First-principles data

At the rev-vdW-DF2 level, substitutional vanadium at the Zr site in free-standing monolayer 1T-ZrS2 (remark: a lower bound, as the guest's own compounds aren't counted; not checked against measurements) shows a formation energy when neutral (Zr-rich, with V from bcc V) of 2.93 eV and a formation energy when neutral (S-rich, with V from bcc V) of -1.77 eV.